Sb5Zr3 [No. 118] by DFT-r2SCAN => minimum Zr–Sb interatomic distance 2.84 Å
GeMg2Ru2Sn [No. 99] by DFT-r2SCAN => minimum Ru–Ge interatomic distance 2.48 Å, minimum Ru–Sn interatomic distance 2.66 Å, minimum Mg–Ru interatomic distance 2.75 Å
I6KNa2Pu [No. 146] by r²SCAN+U => minimum Pu–I interatomic distance 3.13 Å, minimum Na–I interatomic distance 3.18 Å, minimum K–I interatomic distance 3.44 Å
LaMoN3 [No. 6] by DFT-r2SCAN => minimum Mo–N interatomic distance 1.77 Å, minimum La–N interatomic distance 2.44 Å
Mg2Cu6P5 [I4/mmm] by DFT-r2SCAN => nearest-neighbour P–P distance 2.20 Å, minimum Cu–P interatomic distance 2.31 Å, minimum Mg–P interatomic distance 2.92 Å
B6BaIr12 [No. 166] by DFT-r2SCAN => minimum Ir–B interatomic distance 2.22 Å, minimum Ba–B interatomic distance 3.37 Å
GeHfS4 [No. 36] by r²SCAN+rVV10 => nearest-neighbour S–S distance 2.09 Å, minimum Ge–S interatomic distance 2.32 Å, minimum Hf–S interatomic distance 2.59 Å
C5H8N4O4 [No. 9] by r²SCAN+rVV10 => minimum H–N interatomic distance 1.01 Å, minimum C–H interatomic distance 1.09 Å, minimum C–O interatomic distance 1.22 Å
Mg5Ni [No. 12] by DFT-r2SCAN => minimum Mg–Ni interatomic distance 2.60 Å, nearest-neighbour Mg–Mg distance 2.97 Å
Al2Au5Sn2 [No. 2] by DFT-r2SCAN => minimum Au–Al interatomic distance 2.56 Å, minimum Au–Sn interatomic distance 2.83 Å
Al2AuBa [No. 160] by DFT-r2SCAN => minimum Au–Al interatomic distance 2.58 Å, minimum Ba–Au interatomic distance 3.42 Å
BiCoInLa4 [No. 63] by DFT-r2SCAN => minimum La–Co interatomic distance 2.52 Å, minimum La–In interatomic distance 3.29 Å, minimum La–Bi interatomic distance 3.33 Å
In3LaNi3Y2 [No. 38] by DFT-r2SCAN => minimum Ni–In interatomic distance 2.65 Å, minimum La–Ni interatomic distance 2.93 Å, minimum Y–Ni interatomic distance 2.96 Å
AuPdSc2 [No. 225] by DFT-r2SCAN => minimum Sc–Au interatomic distance 2.89 Å, minimum Sc–Pd interatomic distance 2.89 Å
BaNi4P4Sc [No. 123] by DFT-r2SCAN => minimum Ni–P interatomic distance 2.22 Å, minimum Sc–P interatomic distance 2.91 Å, minimum Ba–P interatomic distance 3.32 Å
N2OZr2 [No. 1] by DFT-r2SCAN => minimum Zr–N interatomic distance 2.09 Å, minimum Zr–O interatomic distance 2.12 Å
La2PtSn2 [No. 12] by DFT-r2SCAN => minimum Pt–Sn interatomic distance 2.74 Å, minimum La–Pt interatomic distance 3.18 Å
LiCuZrTe3 [C2/m] by r²SCAN+rVV10 => minimum Cu–Te interatomic distance 2.58 Å, minimum Li–Te interatomic distance 2.71 Å, minimum Zr–Te interatomic distance 2.75 Å
Ba3In2Rh4 [No. 12] by DFT-r2SCAN => nearest-neighbour Rh–Rh distance 2.66 Å, minimum Rh–In interatomic distance 2.68 Å, minimum Ba–Rh interatomic distance 3.10 Å
BaHISe [No. 12] by r²SCAN+rVV10 => minimum H–Se interatomic distance 1.46 Å, minimum Ba–Se interatomic distance 3.22 Å, minimum H–I interatomic distance 3.45 Å
KMo3Se3 [P63/m] by DFT-r2SCAN => minimum Mo–Se interatomic distance 2.63 Å, minimum K–Se interatomic distance 3.49 Å
F6LiMn2Na [No. 146] by r²SCAN+U => minimum Li–F interatomic distance 2.03 Å, minimum Mn–F interatomic distance 2.07 Å, minimum Na–F interatomic distance 2.18 Å
Au2Ga3Y2 [No. 12] by DFT-r2SCAN => nearest-neighbour Ga–Ga distance 2.54 Å, minimum Au–Ga interatomic distance 2.67 Å, minimum Y–Au interatomic distance 3.05 Å
CrSbSe4 [No. 12] by r²SCAN+rVV10 => minimum Cr–Se interatomic distance 2.53 Å, minimum Sb–Se interatomic distance 2.65 Å